First-principles data

Formula & Case & Functional & Remark & Mixing energy relative to isostructural SrHfSe6 and BaHfSe6 sheets [meV atom⁻¹] \\
\hline
BaSrHf2Se12 & sheet & PBEsol & doubtful: the cell and its end members may not have kept one structure & 5.460 \\